Simulation summary

* ordered KMg0.5Zn0.5F3 in #123: r²SCAN+rVV10 total magnetic moment per atom 0.00 μB per atom
* natisite-type TiNa2GeO5: r2SCAN total magnetic moment per atom 0.00 μB per atom
* SnCdCu2Te3S in #8: r²SCAN+rVV10 total magnetic moment per atom 0.00 μB per atom
* ScAg8La7O16 in #166: B3LYP total magnetic moment per atom 0.00 μB per atom
* GaAu3Y in #62: r2SCAN total magnetic moment per atom 0.00 μB per atom
* Al2SrTe4 in #125: r2SCAN total magnetic moment per atom 0.00 μB per atom
* Sn2PtLa in #63: r²SCAN+rVV10 total magnetic moment per atom 0.00 μB per atom
* tetraarsenic trisulfide in #166: r²SCAN+rVV10 total magnetic moment per atom 0.00 μB per atom
* FeNbP in #62: r2SCAN total magnetic moment per atom 0.00 μB per atom
* GaY6Se3S2 in #12: r²SCAN+rVV10 total magnetic moment per atom 0.00 μB per atom
* MgCN2 in R-3m: r²SCAN+rVV10 total magnetic moment per atom 0.00 μB per atom
* CuPb11Cs12Br24Cl12 in #2: HSEsol (remark: the magnetic order is undecided) total magnetic moment per atom 0.02 μB per atom
* Ni2ThHo in #38: r2SCAN (remark: 4f moments left out) total magnetic moment per atom 0.00 μB per atom
* ZnBa2O3 in #15: r2SCAN total magnetic moment per atom 0.00 μB per atom
* NaGeTaO5 in #15: HSE06 total magnetic moment per atom 0.00 μB per atom
* moganite-type aluminum phosphate: r2SCAN total magnetic moment per atom 0.00 μB per atom
* Al2Sr2SiO7 in #4: HSE06 total magnetic moment per atom 0.00 μB per atom
* CrIn7Cu8Se8S8 in #5: r²SCANh total magnetic moment per atom 0.09 μB per atom
* Au4Cr in #87: r²SCAN+rVV10 total magnetic moment per atom 0.00 μB per atom
* Na2Ti3O7 in P21/m: r2SCAN total magnetic moment per atom 0.00 μB per atom
* MoSBr in F-43m: r2SCAN total magnetic moment per atom 0.00 μB per atom
* Cu7LiGe8O8N8 in #8: r²SCANh total magnetic moment per atom 0.00 μB per atom
* Ge3As2Se6 in #166: r²SCAN+rVV10 total magnetic moment per atom 0.00 μB per atom
* IrNiSi in #216: OFR2 total magnetic moment per atom 0.00 μB per atom
* YBiFe6B8O24 in #3: r²SCAN+U total magnetic moment per atom 0.00 μB per atom
* ScOsGe in P-62m: r2SCAN total magnetic moment per atom 0.00 μB per atom
* CuSr2F6 in #64: r²SCAN+rVV10 (remark: the magnetic order is undecided) total magnetic moment per atom 0.11 μB per atom
* Ta11NbN12 in R32: r2SCAN total magnetic moment per atom 0.00 μB per atom
* RhTbH3 in #63: r2SCAN (remark: 4f moments left out) total magnetic moment per atom 0.00 μB per atom
* Pt3B2 in R-3c: r2SCAN total magnetic moment per atom 0.00 μB per atom
* Rh6La2B in #225: r2SCAN total magnetic moment per atom 0.00 μB per atom
* Rh2MnZr in #123: r2SCAN total magnetic moment per atom 1.18 μB per atom